Task: estimate the DFT-PBEsol result for B2 CoAl [Pm-3m, cubic].
Answer: electronic density of states near the Fermi level (within about 0.2 eV) 0.405 states/eV per atom, average electron speed at the Fermi level 3.076 10⁵ m/s, Drude plasma energy ħω_p averaged over directions 4.031 eV, ρ × λ (directional average) 17.09 10⁻¹⁶ Ω m², intraband plasma frequency ω_p (E ∥ ab) 3.992 eV and ω_p ∥ c 4.006 eV